DFT results

Crystal  Functional  Remark  Log10 of the forward rate constant in s⁻¹ (200 °C)  Log10 of the forward rate constant in s⁻¹ (300 °C)  Log10 of the forward rate constant in s⁻¹ (400 °C)  Log10 of the backward rate constant in s⁻¹ (300 °C, per site at unit coverages)
the reaction CH3C(C)CHC(CH3)CO* → CH3C(C)CHCCH3* + CO* on Ru(0001)  harmonic transition-state theory on r2SCAN+rVV10//rev-vdW-DF2  the same calculation in rev-vdW-DF2 missed its lab check on barriers  1.9  3.9  5.4  -0.1